Calculated properties

| formula | symmetry | system | theory | remark | result |
|---|---|---|---|---|---|
| YMn₂Si₂ (100) surface | #139 | 5.8 Å slab | DFT-HSE06 | - | N(E) within ~0.2 eV of E<sub>F</sub> 0.461 states/eV per atom; spin polarization ratio near the Fermi energy 5.61 %; largest single-site spin moment (m<sub>max</sub>) 3.674 μ_B |
| Pd<sub>8</sub>InSn<sub>2</sub> | Immm | (0 0 1) slab, d<sub>slab</sub> = 6.1 Å | DFT-HSE06 | - | N(E) within ~0.2 eV of E<sub>F</sub> 0.396 states/eV per atom |
| TaVN | P3m1 | (11-20) surface, 7.5 Å film | DFT-HSE06 | - | N(E) within ~0.2 eV of E<sub>F</sub> 0.387 states/eV per atom |
| Ti3AsSe3 | P63/m | (0001) surface, 8.8 Å film | DFT (LDA) | - | N(E) within ~0.2 eV of E<sub>F</sub> 1.101 states/eV per atom |
| Mg<sub>3</sub>Ga | Pm-3m | (1 1 1) slab, d<sub>slab</sub> = 10.0 Å | DFT (LDA) | doubtful | N(E) within ~0.2 eV of E<sub>F</sub> 0.333 states/eV per atom |
| CaLaYAg | P4mm | - | DFT-HSE06 | - | N(E) within ~0.2 eV of E<sub>F</sub> 0.967 states/eV per atom |
| In<sub>3</sub>PSb<sub>2</sub> | P-3m1 | (11-20) slab, d<sub>slab</sub> = 8.0 Å | DFT-HSE06 | - | N(E) within ~0.2 eV of E<sub>F</sub> 0.409 states/eV per atom |
| Mg<sub>5</sub>Zr<sub>4</sub> | - | (101)-oriented slab, ~8 Å thick ({103} of the parent tetragonal lattice) | rev-vdW-DF2 | - | N(E) within ~0.2 eV of E<sub>F</sub> 1.069 states/eV per atom |
| La<sub>2</sub>GaAl<sub>5</sub> | Amm2 | (0 1 0) slab, d<sub>slab</sub> = 13.2 Å | DFT-PBEsol | doubtful | N(E) within ~0.2 eV of E<sub>F</sub> 0.529 states/eV per atom |
| Ba2CuN2 | I4/mmm | (100) surface, 4.0 Å film | r2SCAN+SOC | - | N(E) within ~0.2 eV of E<sub>F</sub> 1.107 states/eV per atom |
| Y2Au2Bi | P4/mbm | (100) surface, 11.8 Å film | MS-PBEl | - | N(E) within ~0.2 eV of E<sub>F</sub> 0.639 states/eV per atom |
| InBiO<sub>2</sub> | - | (10-10)-oriented slab, thickness t ≈ 9 Å (ordered-cell indices), Sb substitution at the outermost Bi sites | HISS+SOC | doubtful | N(E) within ~0.2 eV of E<sub>F</sub> 0.131 states/eV per atom |